First-principles data

compound	symmetry	case	functional	remark	result	observed
NaSiVO5	C2/c	-	r²SCAN	-	magnetization M 0.00 Bohr magnetons per atom	-
ReO3-type WO3	-	ε_[001] = -1.5%, uniaxial	GGA-PBE	doubtful	electron effective mass 0.24 m₀	unstrained WO3 (P21/c): electron mass = 0.9 m_e (298 K, approximate value)